DFT results

- low quartz (SiO2), complex formed by a N atom occupying an O lattice site and a Mg atom occupying a Si lattice site, charge -1, spin 1, about C1 symmetry, nucleus: O with 1 Si at 1.56 Å and 1 Mg at 1.86 Å, 2.85 Å from the atom with the most spin: PBEsol on HSE06 geometries ¹⁷O Fermi contact term -8.01 MHz, uniaxial hyperfine constant b of the oxygen-17 nucleus (A∥ = a + 2b) -6.05 MHz, oxygen-17 quadrupole coupling constant (QCC) -2.12 MHz, spin density integrated over the atom's Voronoi cell 0.079 electrons
- monoclinic HfO2 (P21/c, No. 14), Hf-site vacancy, charge -3, spin 1/2, about C1 symmetry, nucleus: O with 2 Hf at 2.05 to 2.09 Å and 1 O at 2.20 Å, with the most spin: DD-PBE0 on HSE06 geometries (remark: this charge is never the stable one) ¹⁷O Fermi contact term -43.2 MHz, uniaxial hyperfine constant b of the oxygen-17 nucleus (A∥ = a + 2b) -120 MHz, oxygen-17 quadrupole coupling constant (QCC) -12.8 MHz, spin density integrated over the atom's Voronoi cell 0.777 electrons